Simulation summary

| Compound | System | Method | Remark | Vacuum level difference between the polar faces (positive minus negative) [eV] |
|---|---|---|---|---|
| a free-standing (011) film of 8 cation layers cut from polar orthorhombic (Pca21) HfO2 | polar axis c, with 2 H2O taken up on each face per 37 Å² cell | r²SCAN+rVV10 | not checked against measurements; sensitive to the arrangement of H | -2.43 |